crystal & system & method & nearest-neighbour O_ads–Ir_surf distance [Å] & nearest-neighbour C_ads–Ir_surf distance [Å] & length of the longest O-C bond within the adsorbed species [Å] & intra-adsorbate O–H bond length [Å] \\
\hline
COOH on (111)-oriented iridium with a preadsorbed MeCp density of 1.9 × 10¹⁴ cm⁻² & surface cell area 1.61 nm² & rev-vdW-DF2 & 2.22 & 1.98 & 1.34 & 0.98 \\